Simulation summary

Crystal & Symmetry & Theory & Remark & Calculated band gap [eV] \\
\hline
Ti6ZnSb & P-6m2 & r2SCAN & - & 0.00 \\
Li4CdZnSn2 & P-4m2 & HSE06 & - & 0.00 \\
Pr$_{2}$CoTiO$_{6}$ & P2$_{1}$/c & HSE06 & 4f levels left out & 3.78 \\
Ba$_{2}$ScHO$_{3}$ & P4/nmm & r2SCAN & - & 3.99 \\
Cr$_{2}$Pd$_{9}$Cu & P4/mmm & r2SCAN & - & 0.00 \\
Ag$_{5}$Cl$_{2}$F$_{5}$ & P$\bar{1}$ & HSE06 & - & 0.27 \\
AgBSe$_{2}$ & Cm & HSE06 & - & 1.87 \\
NaZn$_{2}$GaCl$_{6}$ & C2/c & HSE06 & - & 4.32 \\
Cs$_{5}$AgPoO$_{2}$ & P4/mmm & r2SCAN+rVV10 & - & 1.15 \\
La$_{2}$ScMg & Imm2 & r2SCAN & - & 0.00 \\
BaCa$_{2}$P$_{2}$ & P$\bar{3}$m1 & HSE06 & - & 2.16 \\
Ba$_{2}$PtAuZn$_{6}$ & Fm$\bar{3}$m & r2SCAN & - & 0.00 \\
C$_{16}$H$_{15}$ClN$_{4}$O$_{2}$ & P$\bar{1}$ & HSE06 & - & 2.75 \\
Na3Tm2BiS6 & C2/m & HSE06 & 4f levels left out & 3.63 \\
KBiO$_{2}$ & C2/c & GW (G0W0@r2SCAN) & - & 3.44 \\
Ca$_{2}$CoGa$_{6}$ & P$\bar{3}$m1 & r2SCAN & - & 0.00 \\
TlAuH$_{2}$F$_{8}$ & P$\bar{1}$ & HSE06 & - & 2.09 \\
Ag$_{2}$Sc$_{2}$ZrS$_{6}$ & P$\bar{3}$1m & HSE06 & - & 1.72 \\
Rb$_{2}$CaPbF$_{6}$ & Fm$\bar{3}$m & r2SCAN & - & 5.43 \\
La2NiRu3 & R-3m & HSE06 & - & 0.00 \\
Y$_{6}$CuS$_{4}$ & Cmcm & HSE06 & - & 0.00 \\
WNbCa2N5 & Cmc21 & HSE06 & - & 2.76 \\
palladium trichloride & C2/c & HSE06 & - & 1.35 \\
TbWB$_{4}$ & Pbam & GW (G0W0@HSE06) & 4f levels left out & 0.42 \\
diboron tetrachloride & Pbca & HSE06 & - & 4.00 \\
CaLa2Ag9 & R-3m & r2SCAN & - & 0.00 \\
Fe2O2(TeO3) & P21/c & HSE06 & - & 3.41 \\
EuAlTaO$_{5}$ & C2/c & HSE06 & - & 1.73 \\
C$_{6}$H$_{8}$Cu$_{2}$Mo$_{3}$N$_{6}$O$_{10}$ & P$\bar{1}$ & r2SCAN+rVV10 & - & 1.59 \\
SrZr$_{4}$(AsO$_{4}$)$_{6}$ & R$\bar{3}$ & HSE06 & - & 6.41 \\
CaTiIr2Si & I-4m2 & r2SCAN & - & 0.00 \\
Tc$_{2}$Br$_{3}$F$_{3}$ & P2/c & HSE06 & - & 2.49 \\